Within r²SCAN, tetragonal PbTiO3 (space group P4mm) (at 8 GPa) is found to have a hole effective mass mh* harmonically averaged over directions of 0.459 mₑ.
Within LDA, α-Ag3O4V is found to have a hole effective mass mh* harmonically averaged over directions of 1.214 mₑ.